Simulation summary

DFT-r2SCAN run on La2AlGe6 (C2/m) finished: abs(CQ) for Al = 5.07 MHz, highest-frequency Al NQR line = 1.36 MHz
DFT-r2SCAN run on Fr2KAm2Si4O14 (Cmmm, orthorhombic) finished: site-resolved magnetic moment (Am) = 4.25 μB
DFT-r2SCAN run on Bi2MgRuO6 (P21/c, monoclinic) finished: first-neighbor distance r(Ru–O) = 1.95 Å, first-neighbor distance r(Mg–O) = 2.08 Å, first-neighbor distance r(Bi–O) = 2.28 Å
DFT-r2SCAN run on RhPt6Sn (P4/mmm) finished: average Bader volume per Rh atom = 13.6 Å^3, average Bader volume per Pt atom = 16.4 Å^3, average Bader volume per Sn atom = 13.3 Å^3
DFT-r2SCAN run on barium zirconate (Imma, orthorhombic) finished: electron mass parallel to the a-axis = 0.55 m0, effective electron mass in the c direction = 0.55 m0, b-axis electron effective mass = 0.58 m0
r2SCAN+rVV10 shifted to the HSE06 gap run on C3H6N4O (P21/c) finished: b-axis refractive index at 589 nm = 1.58, refractive index at 48° from [001] at a wavelength of 589 nm = 1.64, principal refractive index at 589 nm (17° from a) = 1.70
DFT-r2SCAN run on Mo2AlSi3 (P1, triclinic) finished: Mo 4d contribution to N(EF) in states per eV per Mo atom = 0.78, Al 3p contribution to N(EF) in states per eV per Al atom = 0.067, Si 3p contribution to N(EF) in states per eV per Si atom = 0.052
DFT-r2SCAN run on ZrPdAl (Cmcm, orthorhombic) finished: R(450 nm) = 47 %, R(550 nm) = 49 %, R(633 nm) = 55 %, R(650 nm) = 55 %
DFT-r2SCAN run on Ca5Ag2Cd (I4/mcm, tetragonal) finished: density of states at the Fermi level = 0.67 per eV per atom
DFT-r2SCAN run on BaBiO2(NO3) (Cm, monoclinic) finished: average Bader volume per Ba atom = 24.5 Å^3, average Bader volume per Bi atom = 24.0 Å^3, average Bader volume per N atom = 5.9 Å^3, average Bader volume per O atom = 15.5 Å^3
r2SCAN+U run on Zn2Co3O8 (P63mc) finished: B/G = 2.58, longitudinal wave speed cL = 6.90 km/s, shear wave velocity = 3.49 km/s, vm = 3.91 km/s, Debye characteristic temperature = 545 K, κph,min = 1.7 W/m·K
DFT-r2SCAN run on LaPt2Ge2 (P4/nmm, tetragonal) finished: first-neighbor distance r(Pt–Ge) = 2.50 Å, first-neighbor distance r(La–Ge) = 3.29 Å
DFT-r2SCAN run on AgAuSn (R-3m, rhombohedral) finished: absorption cross section per unit volume of a small sphere in water from 400 to 700 nm = 17 μm²/μm³, absorption cross section per unit volume of a small sphere in water from 700 to 1350 nm = 4.3 μm²/μm³
r2SCAN+rVV10 run on Ba2PdP2 (C2/m, monoclinic) finished: imaginary part of the interband dielectric function at 3 eV = 7.8, imaginary part of the interband dielectric function at 5 eV = 6.5
r2SCAN+rVV10 run on barium chloroiodide (Pnma, orthorhombic) finished: conduction-band effective mass = 0.52 m0
r2SCAN+rVV10 run on C9H14Br4 (P-1, triclinic) finished: conduction-band effective mass = 4.20 m0